First-principles data

With HSE06 on r2SCAN geometries, we obtain for a Zn atom (with a share of the trapped electrons; neighbours O at 1.96, 2.01 and 2.15 Å; nearest metal Ga at 2.70 Å; 2.2 Å from the defect) at interstitial H (charge -1; as a hydroxyl; nearest metals Zn at 2.2 Å, Zn at 2.4 Å, Zn at 2.5 Å, In at 3.0 Å and In at 3.1 Å) in amorphous In-Ga-Zn oxide (In:Ga:Zn = 3:2:1) (remark: such values missed their lab check; a learned potential made the glass; the structure isn't a minimum in HSE06; it may ionize in a larger cell; metals trap two of the electrons, and in HSE06 such forms are almost never as stable as charge +1) a ⁶⁷Zn quadrupolar coupling constant C_Q of 23.2 MHz and a quadrupolar asymmetry of 0.36.

Calculations on an added Ir atom in a-Hf₂Si₂O₅N₂ (charge -1, Fermi level at mid-gap, mean over cells' lowest sites) with DD-PBE0 on r2SCAN geometries (remark: not checked against measurements; a learned potential made the glass) yield a solution energy relative to a free Ir atom of -3.31 eV.

Calculations on polar orthorhombic (Pca21) Hf₀.₅Zr₀.₅O₂ with Be on 3.12% of the cation sites and compensating vacancies on 1.56% of the O sites (clamped to the polar phase's (111) plane at +2% biaxial strain, in its own lowest orientation, one quasi-random Zr16Hf15BeO63 cell) with r2SCAN+rVV10 (remark: not checked against measurements) yield a pseudocubic lattice parameter, shortest axis of 5.087 Å, an intermediate-length cell edge in the pseudocubic setting of 5.107 Å and a longest pseudocubic lattice parameter of 5.282 Å.

With B2GP-PLYP-D3(BJ)//ωB97X-D3(BJ), we obtain for the gas-phase ion-pair formation e⁻ + WO2(NMe2)2 → WO2(NMe2)⁻ + NMe2⁺ (rearranged) + e⁻ (remark: not checked against measurements) a thermochemical threshold at 0 K of 8.04 eV.